We ran PBEsol ΔSCF on r²SCAN geometries on the (V_O + V_O) complex in alpha-Al2O3 in R-3c (charge -2, atom: Al with 3 O at 1.92 to 2.16 Å and 1 Al at 2.40 Å, 1.3 Å from the defect) (remark: such values missed their lab check, which had only other elements) and found that its ΔEB(Al 2p) relative to the perfect crystal is -2.97 eV.